DFT results

When the reaction SbH3(g) → SbH2* + H* (dissociative adsorption; SbH2 goes to the In atom and H to the As atom) at two bonded surface atoms (bare In and bare As) on InAs(110) clean surface (lateral cell area of 1.57 nm²) is calculated with RPBE//r²SCAN+rVV10 (remark: r2SCAN+rVV10 missed its lab check on barriers), the activation energy with respect to the adsorbed reactant is 0.98 eV, the transition-state energy relative to the separated reactants is 0.95 eV and the ΔE‡_rev is 0.91 eV.

When the reaction O-In(NMe2)2* + H2O → O-In(NMe2)(OH)* + HNMe2 (co-reactant's ligand exchange; following O-H* + In(NMe2)3 → O-In(NMe2)2* + HNMe2; the grafted In is bonded to one O and one OH of the surface) on hydroxylated wurtzite ZnO(0001), with 5.6 bridging OH per nm² (1.08 nm² cell) is calculated with rev-vdW-DF2//r²SCAN+rVV10 (remark: r2SCAN+rVV10 missed its lab check on barriers; a barrierless path may exist; the polar slab has an unscreened field; the reference surface relaxed to a lower form), the activation barrier relative to an intermediate is 0.16 eV, the transition-state energy relative to the separated reactants is -1.00 eV, the ΔE‡_rev (referenced to an intermediate) is 0.26 eV and the overall energy barrier including desorption (largest rise from any state to a later one) is 1.40 eV.

We ran rev-vdW-DF2//r²SCAN+rVV10 on the reaction N-H* + Ta(NtBu)(NEt2)3 → N-Ta(NHtBu)(NEt2)3* (addition across a double bond) on β-Si$_3$N$_4$(0001) (NH$_2$: 6.0/nm², NH: 6.0/nm²) (lateral cell size 1.50 nm²) (remark: not checked against measurements) and found that its ΔE‡ relative to the adsorbed reactants is 1.71 eV, its transition-state energy relative to the separated reactants is 0.84 eV, its barrier ΔE‡ to the back reaction is 0.30 eV and its effective barrier (largest climb from any state to a later one along the reaction path) is 1.71 eV.

We ran HSE06-D3(BJ)//r²SCAN+rVV10 on the reaction Si-H* + GaEt3 → Si-Et* + GaHEt2 (ligand's swap with surface hydrogen) on H/Si(100)-(2×1) with one H at each end of every dimer (lateral cell size 1.18 nm²) (remark: not checked against measurements) and found that its ΔE‡ relative to the adsorbed reactants is 1.15 eV, its transition-state energy relative to the separated reactants is 0.39 eV, its reverse activation barrier E$_a$,r with respect to the adsorbed products is 1.19 eV and its overall energy barrier including desorption (largest rise from any state to a subsequent one) is 1.15 eV.